{"formula": "heavily S-doped InN (P6₃mc) at a doping level of 8.9×10²⁰ cm⁻³ (2.78% of N replaced)", "case": "periodic neutral impurities, r2SCAN lattice of the undoped host, spin-orbit coupling neglected", "xc": "TASK on r²SCAN geometries", "remark": "the same calculation in HSE06 missed its lab check", "height of the Fermi level above the valence band top [eV]": 2.117, "increase in the optical gap ΔEg,opt [eV]": 1.696, "optical effective mass of the conduction electrons [m₀]": 0.391, "Drude plasma frequency [eV]": 1.77}
{"formula": "the reaction Mo(C6H6)2* → Mo(cyclo[CCHCHCHCHCH])(C6H6)* + H* on Si-terminated tetragonal MoSi2(112) precovered with 6.1 Cl per nm²", "case": "1.65 nm² cell", "xc": "harmonic transition-state theory on optB88-vdW//rev-vdW-DF2", "remark": "the same calculation in rev-vdW-DF2 missed its lab check on clean surfaces' barriers; the surface itself rearranges; the layer rearranges into a higher form than its reference, and a lower one may exist; the search may have missed a lower arrangement of the layer; may include a further rebuilding of the surface; any barrier to entering the layer is left out; only an estimate, as no saddle converged; may be too fast, as any rise to the separated fragments isn't counted", "log10 of the probability of reaction per impinging gas molecule at 300 °C, provided the layer does not block it": -3.5}
{"formula": "amorphous SnO2 network", "case": "reaction Sn-O + H2O → Sn-OH + H-O of one molecule with one Sn-O bond, lowest value found among bonds of this type", "xc": "PBE0-D3(BJ) on r²SCAN+rVV10 geometries", "remark": "the same calculation in r2SCAN+rVV10 missed its lab check on reaction energies; a learned potential made the glass; the search is unsure in glasses with a metal; the attacked bond doesn't fully break", "energy of the product minus that of the free molecule plus the empty glass [eV]": -1.65}
{"formula": "HfO2/Si(001)", "case": "Si atom (bonded to 1 O at 1.64 Å and 3 Si at 2.33 to 2.42 Å; bonded to the added O; 0.7 Å into the Si from the interface) at a Si dangling bond (backed by three Si) with added OH (charge 0; 0.5 Å into the amorphous HfO2 from the interface) in a stack", "xc": "PBEsol ΔSCF on HSE06 geometries", "remark": "atoms' shifts narrowly missed their lab check; one small model of the interface; the frozen core made Si's shifts 12% too large in test molecules", "ΔEB(Si 2p) relative to the same atom in the defect-free system [eV]": 0.54, "Si 2p chemical shift due to initial-state effects, relative to the same atom in the defect-free system [eV]": 0.41, "final-state (screening) contribution to the Si 2p binding energy shift relative to the same atom in the defect-free structure [eV]": 0.13}
{"formula": "adsorbate-free Ta(110) surface", "case": "ordered monolayer of the alkyne C20H38 (R-C≡CH → RCC* + ½ H2, R = octadecyl), 2-molecule cell, 3.72 molecules/nm²", "xc": "optB88-vdW on rev-vdW-DF2 geometries", "remark": "not checked against measurements", "reaction energy per molecule relative to the uncoated surface and gas-phase molecules (negative = favorable) [eV]": -5.83}
{"formula": "near-interface Si dangling bond with two O and one Si back-bonds at SiO2 on Si(110)", "case": "1.4 Å into the amorphous SiO2 from interface 1, total charge 0, reaction: Si-H + HCl → Si-Cl + H2", "xc": "r²SCAN + harmonic transition-state theory", "remark": "one path at one site in one model; only H's modes are counted; no tunnelling; not checked against measurements", "factor by which the forward reaction is faster with hydrogen than with deuterium at 125 °C": 2.0, "factor by which the forward reaction is faster with hydrogen than with deuterium at 400 °C": 1.7}
{"formula": "the reaction MoCp(CO)2(NO)* → Mo(CO)2(NO)* + (Cp)* on Mo(110) precovered with 6.8 O per nm²", "case": "1.75 nm² cell", "xc": "rev-vdW-DF2", "remark": "this method missed its lab check on clean surfaces' barriers; an adsorbed state may be short-lived; DFT didn't follow the whole path; the saddle is mainly another motion than the bond's breaking", "forward activation barrier from the adsorbed reactant [eV]": 3.46}
{"formula": "amorphous In-Ga-Zn-O (In:Ga:Zn = 5:1:6)", "case": "Zn atom (bonded to 4 O at 1.88 to 2.09 Å), melt-quench model no. 6, without defects", "xc": "LAK on r²SCAN geometries", "remark": "such values missed their lab check; a learned potential made the glass", "QCC C_Q for Zn-67 [MHz]": -26.1}
{"formula": "transition state 2 of the aqueous Si(NH2)3-NH2 + H3PO4 reaction (Si-N cleavage, silicon nitride cluster model)", "case": "2 further explicit waters, etchant at 1 mol/L, associative path; at this point: Si-N breaks", "xc": "ωB97M-V/SMD//B3LYP-D4", "Wiberg bond order (WBO) of the silicon–nitrogen bond to the leaving group": 0.07, "partial charge on the central Si from IAO population analysis [e]": 1.83, "IAO charge on the leaving N [e]": -0.86}
{"formula": "2-atom Co cluster on the bare, p(2×2)-reconstructed Ge(100) surface with buckled dimers", "case": "lowest-energy isomer located, incl. any surface reaction", "xc": "DFT (PBEsol)", "remark": "the same calculation in r2SCAN+rVV10 missed its lab check; may include a change of the surface itself; an atom lies within the surface; it reacts with the surface, and a lower structure may well be missing", "energy gain per atom on clustering of isolated adatoms (positive if clustering is favorable) [eV]": -0.08}
{"formula": "polar orthorhombic (Pca21) HfO2 with Se on 1.56% of the anion sites", "case": "stress-free, Hf32O63Se cell, lowest unconstrained path found for polarization reversal in 32 formula units", "xc": "DFT (PBEsol)", "remark": "not checked against measurements", "polarisation switching barrier [meV per formula unit]": 41.4}
{"formula": "AlHf", "sg": "#63", "case": "C at a vacancy of Al near Al on Hf's site", "xc": "r²SCAN + defect scattering theory", "remark": "not checked against measurements; another form has nearly the same energy", "isotropic average of the dilute-limit defect resistivity per at.% [μΩ cm per at.%]": 56.4, "residual resistivity increase per at.% of defects along [100], dilute limit [μΩ cm per at.%]": 23.6, "b-axis residual resistivity per atomic percent in the dilute limit [μΩ cm per at.%]": 78.9, "dilute-limit defect resistivity per at.% for current along c [μΩ cm per at.%]": 66.7}
{"formula": "BH3 on Cl/Rh(211) at an Cl precoverage of 5.6 atoms/nm²", "case": "supercell area of 1.07 nm²", "xc": "rev-vdW-DF2", "net charge of the adsorbed species by Bader analysis [e]": -0.07, "adsorption-induced work function shift Δφ [eV]": -0.22, "highest harmonic vibrational frequency of the adsorbate [1/cm]": 1702}
{"formula": "P on Si sites at the (211) twin boundary in C11b WSi2", "case": "most open Si substitutional site, solute coverage 1/0.85 nm⁻²", "xc": "r2SCAN meta-GGA", "remark": "not checked against measurements", "energy of the segregated solute minus that of the solute on a substitutional site in bulk WSi2 [eV]": -0.11}
{"formula": "rearranged form of bare monoclinic ZrO2(001), after replacing 11.2 O per nm² by S", "case": "1.07 nm² supercell", "xc": "RPBE//r²SCAN+rVV10", "remark": "a rebuilt layer, which a real surface needn't reach", "shift of the vacuum level from the unmodified surface, relative to the potential deep in the slab [eV]": 0.51}
{"formula": "a-InZnO (In:Zn = 5:1)", "case": "In atom (with a share of the trapped electrons; neighbours O at 2.09, 2.22, 2.25, 2.37 and 2.40 Å; nearest metal In at 2.89 Å; 3.95 Å from the defect) at interstitial H (charge -1; as a hydroxyl; nearest metals In at 2.5 Å, In at 2.5 Å, In at 2.6 Å, In at 2.9 Å and In at 2.9 Å)", "xc": "HSE06 ΔSCF on r²SCAN geometries", "remark": "not checked against measurements; a learned potential made the glass; the structure isn't a minimum in HSE06; it may ionize in a larger cell; metals trap two of the electrons, and in HSE06 such forms are almost never as stable as charge +1; includes a lasting rearrangement of the glass; without the cell's charged background, about 0.2 eV higher per unit of positive charge", "ΔBE(In 3d) relative to the In mean in the defect-free film [eV]": -0.62}